Computed values

Crystal  Case  Theory  Remark  Result
amorphous In-Ga-Zn oxide (In:Ga:Zn = 1:2:1)  Ga atom (bonded to 4 O; to 5 O without the defect; 2.38 Å from the defect) at an O vacancy (charge 0; the missing O was bonded to 3 Ga; nearest metals Ga at 1.6 Å, Ga at 1.8 Å, Ga at 2.4 Å, Zn at 2.7 Å and Ga at 3.5 Å)  LAK on r2SCAN geometries  such values missed their lab check; a learned potential made the glass; the sign means little, as η is near 1  quadrupole interaction constant C_Q of the ⁷¹Ga nucleus -19.5 MHz
amorphous Ga$_2$O$_3$ (a-Ga$_2$O$_3$)  Ga atom (bonded to 4 O; 3.66 Å from the defect) at an O vacancy holding one H (charge -1; as H on metal; the missing O was bonded to 3 Ga; nearest metals Ga at 1.5 Å, Ga at 1.7 Å, Ga at 2.2 Å, Ga at 2.9 Å and Ga at 3.4 Å)  r2SCAN  such values missed their lab check; a learned potential made the glass; metals trap two of the electrons, and in HSE06 such forms are almost never as stable as charge +1; includes a lasting rearrangement of the glass  quadrupole interaction constant C_Q of the ⁷¹Ga nucleus -11.5 MHz; η (EFG) 0.67
amorphous mixed oxide of indium, gallium and zinc in the atomic proportions 1:1:2  Ga atom (bonded to 4 O; 3.43 Å from the defect) at interstitial H (charge -1; as H on metal; nearest metals Zn at 1.7 Å, Ga at 1.7 Å, Zn at 2.9 Å, Zn at 3.0 Å and In at 3.3 Å)  HSE06 on r2SCAN geometries  such values missed their lab check; a learned potential made the glass; usually not the lowest form at this charge; includes a lasting rearrangement of the glass  quadrupole interaction constant C_Q of the ⁷¹Ga nucleus 14.0 MHz
low-density a-InGaZnO$_4$ model with ρ = 4.75 g·cm⁻³  Ga atom (bonded to 5 O at 1.84 to 2.08 Å), defect-free, melt-quenched sample 7  r2SCAN  such values missed their lab check; a learned potential made the glass  quadrupole interaction constant C_Q of the ⁷¹Ga nucleus 14.5 MHz; η (EFG) 0.63
amorphous oxide of Ga and Zn in the atomic ratio 5:1  Ga atom (bonded to 4 O at 1.77 to 1.87 Å), defect-free, melt-quenched sample 1  r2SCAN with semicore states  such values missed their lab check; a learned potential made the glass  quadrupole interaction constant C_Q of the ⁷¹Ga nucleus -20.4 MHz
amorphous oxide of In and Ga in the atomic ratio 1:2  Ga atom (bonded to 4 O; 2.44 Å from the defect) at interstitial H (charge +1; as a hydroxyl; nearest metals Ga at 2.4 Å, In at 2.5 Å, Ga at 2.6 Å, In at 2.7 Å and Ga at 2.8 Å)  r2SCAN  such values missed their lab check; a learned potential made the glass  quadrupole interaction constant C_Q of the ⁷¹Ga nucleus -7.8 MHz; η (EFG) 0.37
amorphous mixed oxide of indium, gallium and zinc in the atomic proportions 1:4:1  Ga atom (bonded to 5 O; to 6 O without the defect; 3.82 Å from the defect) at an O vacancy holding one H (charge -1; as H on metal; the missing O was bonded to 3 Ga; nearest metals Ga at 1.8 Å, Ga at 2.0 Å, Ga at 2.3 Å, In at 2.8 Å and Ga at 2.9 Å)  HSE06 on r2SCAN geometries  such values missed their lab check; a learned potential made the glass; metals trap two of the electrons, and in HSE06 such forms are almost never as stable as charge +1; includes a lasting rearrangement of the glass  quadrupole interaction constant C_Q of the ⁷¹Ga nucleus 10.2 MHz
amorphous mixed oxide of indium, gallium and zinc in the atomic proportions 1:3:2  Ga atom (bonded to 4 O; 3.00 Å from the defect) at interstitial H (charge +1; as a hydroxyl; nearest metals Zn at 2.4 Å, In at 2.4 Å, Zn at 2.5 Å, Zn at 2.7 Å and Zn at 2.7 Å)  HSE06 on r2SCAN geometries  such values missed their lab check; a learned potential made the glass; the sign means little, as η is near 1  quadrupole interaction constant C_Q of the ⁷¹Ga nucleus -12.3 MHz
amorphous oxide of Ga and Zn in the atomic ratio 1:1  Ga atom (bonded to 4 O; 2.37 Å from the defect) at interstitial H (charge +1; as a hydroxyl; nearest metals Ga at 2.4 Å, Ga at 2.4 Å, Ga at 2.9 Å, Ga at 3.1 Å and Ga at 3.7 Å)  HSE06 on r2SCAN geometries  such values missed their lab check; a learned potential made the glass; the sign means little, as η is near 1  quadrupole interaction constant C_Q of the ⁷¹Ga nucleus -8.6 MHz
amorphous mixed oxide of indium, gallium and zinc in the atomic proportions 2:3:1  Ga atom (bonded to 4 O; 3.99 Å from the defect) at an O vacancy (charge +2; the missing O was bonded to 2 In, 1 Ga and 1 Zn; nearest metals Ga at 1.7 Å, Zn at 2.1 Å, In at 2.4 Å, In at 2.5 Å and In at 3.5 Å)  LAK on r2SCAN geometries  such values missed their lab check; a learned potential made the glass; includes a lasting rearrangement of the glass  quadrupole interaction constant C_Q of the ⁷¹Ga nucleus 17.8 MHz
amorphous mixed oxide of indium, gallium and zinc in the atomic proportions 2:1:1  Ga atom (bonded to 4 O; 2.59 Å from the defect) at interstitial H (charge -1; as a hydroxyl; nearest metals Ga at 2.4 Å, Zn at 2.6 Å, Ga at 2.6 Å, Ga at 2.6 Å and In at 2.9 Å)  LAK on r2SCAN geometries  such values missed their lab check; a learned potential made the glass; the structure isn't a minimum in HSE06; metals trap two of the electrons, and in HSE06 such forms are almost never as stable as charge +1; includes a lasting rearrangement of the glass  quadrupole interaction constant C_Q of the ⁷¹Ga nucleus -7.5 MHz
amorphous mixed oxide of indium, gallium and zinc in the atomic proportions 3:1:2  Ga atom (bonded to 4 O at 1.84 to 1.88 Å), defect-free, melt-quenched sample 3  r2SCAN with semicore states  such values missed their lab check; a learned potential made the glass  quadrupole interaction constant C_Q of the ⁷¹Ga nucleus 15.8 MHz
amorphous mixed oxide of indium, gallium and zinc in the atomic proportions 3:1:1  Ga atom (bonded to 4 O at 1.80 to 1.91 Å), defect-free, melt-quenched sample 1  r2SCAN with semicore states  such values missed their lab check; a learned potential made the glass  quadrupole interaction constant C_Q of the ⁷¹Ga nucleus 20.7 MHz
amorphous oxide of In and Ga in the atomic ratio 3:1  Ga atom (neighbours O at 1.80, 1.85, 1.88 and 1.89 Å; nearest metal In at 2.96 Å; 2.99 Å from the defect) at an O vacancy (charge +2; the missing O was bonded to 2 In and 1 Ga; nearest metals In at 2.4 Å, In at 2.5 Å, Ga at 3.0 Å, In at 3.2 Å and Ga at 3.4 Å)  LAK on r2SCAN geometries  such values missed their lab check; a learned potential made the glass  quadrupole interaction constant C_Q of the ⁷¹Ga nucleus 28.8 MHz; η (EFG) 0.49
amorphous oxide of In and Ga in the atomic ratio 1:1  Ga atom (bonded to 5 O; 3.79 Å from the defect) at an O vacancy (charge 0; the missing O was bonded to 1 In and 2 Ga; nearest metals Ga at 1.6 Å, In at 1.6 Å, Ga at 2.7 Å, Ga at 3.0 Å and In at 3.2 Å)  HSE06 on r2SCAN geometries  such values missed their lab check; a learned potential made the glass  quadrupole interaction constant C_Q of the ⁷¹Ga nucleus -14.8 MHz
amorphous In-Ga-Zn oxide (In:Ga:Zn = 1:3:6)  Ga atom (bonded to 4 O; 2.26 Å from the defect) at an O vacancy (charge +2; the missing O was bonded to 1 In, 1 Ga and 1 Zn; nearest metals Ga at 2.3 Å, Zn at 2.4 Å, In at 2.5 Å, Ga at 2.7 Å and Zn at 3.2 Å)  LAK on r2SCAN geometries  such values missed their lab check; a learned potential made the glass  quadrupole interaction constant C_Q of the ⁷¹Ga nucleus 14.6 MHz
amorphous mixed oxide of indium, gallium and zinc in the atomic proportions 3:2:1  Ga atom (bonded to 4 O; 2.76 Å from the defect) at an O vacancy (charge +2; the missing O was bonded to 3 In and 1 Ga; nearest metals In at 2.1 Å, In at 2.5 Å, In at 2.5 Å, Ga at 2.8 Å and Ga at 3.7 Å)  LAK on r2SCAN geometries  such values missed their lab check; a learned potential made the glass  quadrupole interaction constant C_Q of the ⁷¹Ga nucleus -26.2 MHz
amorphous oxide of Ga and Zn in the atomic ratio 1:2  Ga atom (bonded to 4 O; 3.12 Å from the defect) at interstitial H (charge +1; as a hydroxyl; nearest metals Ga at 2.4 Å, Zn at 2.5 Å, Zn at 2.5 Å, Zn at 2.6 Å and Zn at 2.8 Å)  r2SCAN  such values missed their lab check; a learned potential made the glass; includes a lasting rearrangement of the glass  quadrupole interaction constant C_Q of the ⁷¹Ga nucleus 13.0 MHz; η (EFG) 0.80